Simulation summary

At the PBEsol level, W2CrMoO12 [Pmm2] (remark: doubtful: the cell and its end members may not have kept one structure) shows a mixing energy relative to WMoO$_6$ and WCrO$_6$ in the Amm2 structure of 17.07 meV per atom.